Simulation summary

alpha-aluminium oxide, V$_{O}$-N$_{O}$ pair, charge 0, spin 1/2, about C1 symmetry, nucleus: Al with 5 O at 1.84 to 1.94 Å, 3.39 Å from the atom with the most spin by HSE06 => e²qQ/h of ²⁷Al 7.14 MHz, asymmetry of the EFG tensor 0.21, N↑ − N↓ in the atom's Voronoi cell 0.229 electrons, PAW-sphere s spin population of the atom 0.020 electrons, p-projected spin magnetization within the atom's PAW sphere 0.031 electrons, atomic d spin population ρ$_{d}$ (PAW sphere) 0.010 electrons
wurtzite AlN (P63mc), vacancy of N, charge +2, spin 1/2, about C3v symmetry, nucleus: Al with 4 N at 1.87 to 1.92 Å, 2.97 Å from the atom with the most spin, mean of 6 alike by r2SCAN on HSE06 geometries (remark: the sign means little, as η is near 1) => e²qQ/h of ²⁷Al 3.10 MHz